SnBiSbTe4, sheet, two layers, parallel, Te over Te by rev-vdW-DF2 => lattice constant a 4.371 Å, mean distance to the nearest neighbour 3.090 Å, height between the outermost atoms 26.35 Å, spacing of the two layers' centres 15.11 Å
GaS, sheet, two layers, turned 180°, S over S by PBE+D3(BJ) => lattice constant a 3.584 Å, mean distance to the nearest neighbour 2.341 Å, height between the outermost atoms 12.94 Å, spacing of the two layers' centres 8.298 Å
BiSbSe2Te, freestanding sheet, double layer, interlayer rotation 180°, Se–Se eclipsed across the interface by r2SCAN+D3(BJ) => lattice constant a 4.154 Å, mean distance to the nearest neighbour 2.895 Å, height between the outermost atoms 18.13 Å, spacing of the two layers' centres 10.91 Å
HgTe (mercury(II) telluride) (space group P3221) by GGA-PBE => lattice constant a 4.740 Å, lattice constant c 10.41 Å, density 8.075 g/cm³, mean distance to the nearest neighbour 2.744 Å, mean distance from Hg to its 2 nearest neighbours 2.744 Å; vs measured: HgTe (zincblende, F-43m): density 8.21 g/cm³
MoSe2 (molybdenum(IV) selenide), freestanding sheet, double layer, interlayer rotation 180°, Se–Se eclipsed across the interface by rev-vdW-DF2 => lattice constant a 3.299 Å, mean distance to the nearest neighbour 2.538 Å, height between the outermost atoms 10.47 Å, spacing of the two layers' centres 7.112 Å
BN, sheet, two layers, parallel, N over N by rev-vdW-DF2 => lattice constant a 2.509 Å, mean distance to the nearest neighbour 1.449 Å, height between the outermost atoms 3.560 Å, spacing of the two layers' centres 3.559 Å
InGaS2, freestanding sheet, parallel-stacked bilayer, S on top of Ga by PBE+D3(BJ) => lattice constant a 3.723 Å, mean distance to the nearest neighbour 2.443 Å, height between the outermost atoms 12.86 Å, spacing of the two layers' centres 7.917 Å
GaAlNAs (space group P3m1) by GGA-PBE => lattice constant a 3.619 Å, lattice constant c 6.035 Å, density 4.503 g/cm³, mean distance to the nearest neighbour 2.077 Å, mean distance from Al to its nearest neighbour 1.888 Å
LaLuO3 (lanthanum lutetium oxide) (space group P3m1) by GGA-PBE => lattice constant a 3.764 Å, lattice constant c 5.996 Å, density 8.168 g/cm³, mean distance to the nearest neighbour 2.279 Å, mean distance from La to its 7 nearest neighbours 2.488 Å
ZrTaN2 (space group C2/m) by r²SCAN => lattice constant a 12.26 Å, lattice constant b 3.064 Å, lattice constant c 5.328 Å, density 11.04 g/cm³, mean distance to the nearest neighbour 2.221 Å, β of the conventional cell 115.6 °
AlAg (space group P4/nmm) by GGA-PBEsol => lattice constant a 3.434 Å, lattice constant c 5.505 Å, density 6.897 g/cm³, mean distance to the nearest neighbour 2.713 Å, mean distance from Al to its 10 nearest neighbours 2.781 Å
δ-hafnium(III) nitride by GGA-PBE => lattice constant a 4.535 Å, density 13.71 g/cm³, mean distance to the nearest neighbour 2.267 Å, mean distance from N to its 6 nearest neighbours 2.267 Å; vs measured: a = 4.53 Å (cF8, powder, made by milling Hf in nitrogen), density 13.8 g/cm³ (cubic, 298 K)